DFT results

[SG4] Sn7GeSi6C2 (space group Pm) (remark: doubtful: it includes the strain energy of another functional's geometry): mixing enthalpy with respect to R3m Ge4Si3C and R3m Sn4Si3C = -1.752 meV atom⁻¹